Compound, Space group, Case, Theory, Remark, Result
monoclinic sodium yttrium bromide, "C2/m, #12", "element: Na, temperature: 600, vacancies: 2", "PET-MAD corrected by r2SCAN+rVV10, by classical dynamics", -, "log10 of Na's tracer diffusion coefficient (or its upper limit) at 600 K with 2% of its sites empty, in dynamics under a potential corrected by DFT -5.67 cm²/s; log ionic conductivity of Na (or its upper limit) at 600 K with 2% of its sites empty -1.07 log₁₀ of S/cm; activation energy of Na's diffusion with 2% of its sites empty, in dynamics under a potential corrected by DFT 0.41 eV"
orthorhombic sodium calcium scandium bromide NaCaScBr6, "Fdd2, #43", "element: Na, temperature: 600, vacancies: 2", "PET-MAD corrected by r2SCAN+rVV10, by classical dynamics", an upper limit, "log10 of Na's tracer diffusion coefficient (or its upper limit) at 600 K with 2% of its sites empty, in dynamics under a potential corrected by DFT -5.44 cm²/s; log ionic conductivity of Na (or its upper limit) at 600 K with 2% of its sites empty -1.13 log₁₀ of S/cm"
rhombohedral potassium sodium iron hydride KNa3FeH6, "R-3m, #166", -, "PET-MAD corrected by r2SCAN, by classical dynamics", an upper limit, "log10 of Na's tracer diffusion coefficient (or its upper limit) at 600 K with 2% of its sites empty, in dynamics under a potential corrected by DFT -7.14 cm²/s; log ionic conductivity of Na (or its upper limit) at 600 K with 2% of its sites empty -2.36 log₁₀ of S/cm"
trigonal sodium scandium bromide Na3ScBr6, "P-31c, #163", -, "PET-MAD corrected by r2SCAN+rVV10, by classical dynamics", -, "log10 of Na's tracer diffusion coefficient (or its upper limit) at 600 K with 2% of its sites empty, in dynamics under a potential corrected by DFT -6.68 cm²/s; log ionic conductivity of Na (or its upper limit) at 600 K with 2% of its sites empty -2.16 log₁₀ of S/cm"